DFT results

oxygen vacancy with 2 incorporated chlorine atoms near the interface of amorphous SiO2 on amorphous InGaZnO4, d_int = 0.8 Å (in a-InGaZnO4, from interface #1)
functional: DFT-r2SCAN
remark: one site in one model; a lower structure may be missing; includes a wider rearrangement of the stack; not checked against measurements
passivation reaction energy at the midgap Fermi level of amorphous InGaZnO4, chemical potential set by Cl2 molecules (negative if exothermic): -0.76 eV
passivation energy from 2 HCl with H2 as by-product, negative when exothermic, Fermi level mid-gap in amorphous InGaZnO4: 1.18 eV

Mo(C2H5)F4(ads) → Mo(C2H4)F4(ads) + H(ads) on the Mo(110) surface
functional: harmonic transition-state theory on RPBE//rev-vdW-DF2
decadic logarithm of the forward rate coefficient in s⁻¹ at 200 °C: 7.9
decadic logarithm of the forward rate coefficient in s⁻¹ at 300 °C: 8.8
decadic logarithm of the forward rate coefficient in s⁻¹ at 400 °C: 9.4
base-10 logarithm of the per-site reverse rate constant in s⁻¹ at 300 °C and unit coverages: 2.5

Co single atom on suspended monolayer h-BN containing a four-atom vacancy cluster (N + 3 nearest neighbours)
functional: r2SCAN+rVV10
remark: not checked against measurements; the atom falls into the opening, which then holds it; leaving the opening costs more
permeation barrier across the sheet, referenced to the landing site: 0.00 eV

one In atom on free-standing pristine monolayer 1H-MoS2
functional: rev-vdW-DF2 on r2SCAN+rVV10 geometries
remark: not checked against measurements
permeation barrier across the sheet, referenced to the landing site: 6.95 eV

isolated Sb⁰–Sb⁰ atom pair, lowest-lying state found, rV(r)/(Z_1Z_2) in atomic units
functional: scalar-relativistic r2SCAN
remark: not checked against measurements
Coulomb screening function at an internuclear distance of 0.35 Å: 0.0889
Coulomb screening function at an internuclear distance of 0.4 Å: 0.0710
Coulomb screening function at an internuclear distance of 0.45 Å: 0.0581
Coulomb screening function at an internuclear distance of 0.5 Å: 0.0479
Coulomb screening function at an internuclear distance of 0.6 Å: 0.0326
Coulomb screening function at an internuclear distance of 0.7 Å: 0.0223

YF3(010), reaction Y* + 3 F* + 2 Hacac(g) → Y vacancy + YF(acac)2(g) + 2 HF(g) at a top Y atom (originally bonded to 8 F), surface area of 1.66 nm² per cell
functional: ωB97M-V//r2SCAN+rVV10
remark: r2SCAN+rVV10 missed its lab check on which materials etch
overall ΔE per removed atom: 5.30 eV

amorphous In-Zn oxide (In:Zn = 1:3), Zn atom (neighbours O at 1.94, 1.96 and 1.97 Å; nearest metal Zn at 2.69 Å; 2.0 Å from the defect) at an O vacancy (charge +1; the missing O was bonded to 4 Zn; nearest metals Zn at 1.7 Å, Zn at 2.0 Å, Zn at 2.4 Å, Zn at 2.5 Å and Zn at 3.4 Å)
functional: LAK on r2SCAN geometries
remark: a learned potential made the glass; this form is never the stable one in HSE06
s-projected atomic spin population (PAW sphere): 0.038 electrons
p-orbital spin population in the atom's PAW sphere: 0.046 electrons
d-projected spin population within the atomic PAW sphere: 0.008 electrons

neutral O atom interacting with a neutral Pt atom in vacuum, stationary O atom bombarded by Pt at the stated lab energy, classical treatment, repulsive wall only, lowest state found
functional: scalar-relativistic r2SCAN
remark: not checked against measurements
nuclear stopping cross section per target atom at a projectile energy of 1319 eV: 527 eV Å²
nuclear stopping cross section per target atom at a projectile energy of 3958 eV: 993 eV Å²
nuclear stopping cross section per target atom at a projectile energy of 13194 eV: 1770 eV Å²
nuclear stopping cross section per target atom at a projectile energy of 39581 eV: 2590 eV Å²

tetragonal (P42/nmc) phase of HfO2 doped with La on 12.5% of cation sites, with 3.12% of the O sites vacant for charge compensation, in-plane lattice fixed to the polar phase's (111) plane at +2% biaxial strain, most stable orientation of this phase, one Hf28La4O62 special quasirandom structure
functional: r2SCAN+rVV10
remark: the tetragonal cell is distorted, and is tetragonal only on average
average Bader charge of La: 2.15 e
average Bader charge of Hf: 2.72 e
average Bader charge of O: -1.37 e

ligand exchange [Co(H2O)6]²⁺ + C5H8NO2⁻ ⇄ [Co(C5H8NO2)(H2O)4]⁺ + 2 H2O in aqueous medium, ligand, in any protonation state: L-prolinate
functional: PBE0-D3(BJ)/SMD//B3LYP-D4 with no outer waters
remark: the same calculation in ωB97M-V/SMD missed its lab check; the method's mean absolute error on like measurements is 8.8 log units
log K for binding at 25 °C: 13.4

surface of dried amorphous SiO2, with exposed Si atoms under strain and 1.4 free OH per square nanometre, C atom (bonded to 3 H and C) of intact adsorbed EtCOOH, adsorbed at a surface density of 0.69 × 10¹⁴ per cm²
functional: r2SCAN ΔSCF on r2SCAN+rVV10 geometries
remark: its lab check passed, but had no case like this; one small patch, and a learned potential made the glass; the surface is metastable, as it has a lower form; at best metastable, as a reacted form is lower
C 1s binding energy (referenced to the vacuum level of the adsorbate-free surface, calibrated to one measured line): 291.39 eV

amorphous In-Zn mixed oxide with a molar In-to-Zn ratio of 5:1, O atom (neighbours In at 2.12 Å (which has 4 O), In at 2.23 Å (4 O), In at 2.25 Å (6 O), In at 2.33 Å (6 O); 2.53 Å from the defect) at an O vacancy (charge +1; the missing O was bonded to 3 In and 1 Zn; nearest metals In at 1.7 Å, Zn at 2.4 Å, In at 2.7 Å, In at 2.9 Å and In at 2.9 Å)
functional: LAK on r2SCAN geometries
remark: a learned potential made the glass; it may ionize in a larger cell; this form is never the stable one in HSE06
s-projected atomic spin population (PAW sphere): 0.007 electrons
p-orbital spin population in the atom's PAW sphere: 0.049 electrons

NiSi (Pnma), randomly placed interstitial H atoms, 6.2 per 100 lattice sites
functional: DFT-PBEsol
ρ_calc: 6.01 g cm⁻³
volume change relative to the perfect crystal with the same number of lattice sites (uncertainty at least 0.5 percentage points): 1.5 %

the gas-phase dissociative electron attachment e⁻ + TeMe(SiH3) → TeMe + SiH3⁻
functional: ωB97M-V//ωB97X-D3(BJ)
remark: not checked against measurements
reaction threshold energy from thermochemistry at 0 K: 1.14 eV

w-AlN, Zn_i, q = +2
functional: DFT-HSE06
Zn self-force constant along the softest principal axis: 9.9 eV/Å²
Zn self-force constant in the principal direction of intermediate stiffness: 9.9 eV/Å²
on-site IFC of Zn (stiffest axis): 23.2 eV/Å²

Si0.5Ge0.5(100), with OH on each dimer's Si and H on its Ge, on alternate sides of the row, reaction Ge-H* + SiMe3(NMe2) → Ge-SiMe3* + HNMe2 (SiMe3(NMe2) = (dimethylamino)trimethylsilane), 1.22 nm² cell, gas at 10 Pa
functional: transition-state theory on HSE06-D3(BJ)//r2SCAN+rVV10
remark: r2SCAN+rVV10 missed its lab check on sticking probabilities; one random arrangement of the alloy; with estimated vibrations
log10 of the net rate per site in s⁻¹ at 150 °C, ignoring competing reactions: -6.6
log10 of the net rate per site in s⁻¹ at 250 °C, ignoring competing reactions: -5.8
log10 of the net rate per site in s⁻¹ at 350 °C, ignoring competing reactions: -5.2
log10 of the net rate per site in s⁻¹ at 450 °C, ignoring competing reactions: -4.8

In3Co (P42/mnm), structure optimized with r2SCAN
functional: LAK
mean Fermi velocity v_F: 4.38 ×10⁵ m/s

amorphous Al2O3 film surface with an areal OH density of 7.2/nm², reaction [C4H4N]* + MoCl5 → Cl* + [C4H4N]MoCl4 at a full inhibitor layer of pyrrole (bound by pyrrole + OH* → C4H4N* + H2O; 2.7 per nm²), 1.11 nm² slab cell, gas phase at 10 Pa
functional: transition-state theory on optB88-vdW//r2SCAN+rVV10
remark: not checked against measurements; from a constrained structure, not a true saddle; one patch of a glass that a learned potential made; the slab has a lower form; with estimated vibrations
log10 of the forward rate constant from the adsorbed state (s⁻¹) at 400 °C: -0.3

the reactant complex of the gas-phase ligand exchange Ir(acac)(CO)2 + BH3 → IrH(CO)2 + BH2OC(CH3)(CHC(CH3)(O)), singlet; acac: acetylacetonate
functional: ωB97X-D3(BJ)
entropy change from the isolated reactants at 298 K and 1 bar: -133.8 J/(mol K)
bond length d_Ir–B of the additional bond between the two reacting species: 2.35 Å
Mayer bond order of the additional Ir–B bond between the two reactants: 0.47
sum of Hirshfeld atomic charges Σq over the fragment from reactant 1: 0.35 e

oxygen-deficient ferroelectric o-phase Hf0.5Zr0.5O2 (Pca2_1), uncompensated, O-site vacancy fraction 3.12%, one Hf16Zr16O62 quasi-random supercell as a single-domain (111) film, equibiaxial strain of 0%, Voigt axes set with 1 on the long axis and 3 on the polarization vector counted from the fluorite structure
functional: DFT-r2SCAN
remark: not checked against measurements
substrate-clamped piezoelectric constant d33,f in the out-of-plane direction: -2.76 pm/V

Pca2₁ Hf0.5Zr0.5O2 with 6.25% Te on the cation sites, all stresses relaxed to zero, one SQS model Hf15Zr15Te2O64, homogeneous (not domain-wall) switching with polar and spacer layers swapped
functional: DFT-PBEsol
remark: not checked against measurements; another path to the same state is lower
polarisation switching barrier: 95.4 meV per formula unit

free-standing 2H-MoSe2 monolayer with an adsorbed Co atom
functional: r2SCAN+rVV10
remark: not checked against measurements
binding energy of the free neutral atom to the sheet (positive if bound): 2.01 eV

Cu2O(100) with 5.6 bridging OH/nm² (model of native copper oxide), reaction O-H* + Zr(NMe2)4 → O-Zr(NMe2)3* + HNMe2 (Zr(NMe2)4 = tetrakis(dimethylamido)zirconium), 1.43 nm² slab cell, gas phase at 10 Pa
functional: transition-state theory on r2SCAN+rVV10
remark: this method missed its lab check on sticking probabilities; a higher saddle may lie on the way; an upper limit; no saddle was found
log10 of the reactive sticking coefficient at 250 °C: 0.0

dissociation of adsorbed SiF3N(CH3)2 into adsorbed N(CH3)2 and SiF3 on Si-terminated C49 TiSi2(021) (lattice parameters a < c < b)
functional: r2SCAN+rVV10//rev-vdW-DF2
remark: not checked against measurements
energy of reaction with all species adsorbed separately: -0.79 eV